DFT results

Crystal & Symmetry & Case & Method & Remark & Result \\
\hline
Y atom dissolved interstitially in amorphous Si$_{3}$N$_{4}$ & - & mean over cells' lowest sites & DD-PBE0 on r2SCAN geometries & not checked against measurements; a learned potential made the glass; the guest binds to a flaw of the glass in some cells & transition level (3+/+) above E$_{v}$ 1.83 eV \\
monoclinic HfO2 & P21/c & F on O's site next to interstitial H, on the O site with 3 Hf neighbours at a mean 2.08 Å, net spin 0 μB at charge 0 and 1 μB at charge -1 & r2SCAN & one charge is never the lowest (negative U); one charge would lose its carrier to a band; this method missed its lab check & acceptor level (0/-) above E$_{v}$ 4.77 eV; acceptor level (0/-) below E$_{c}$ -0.19 eV \\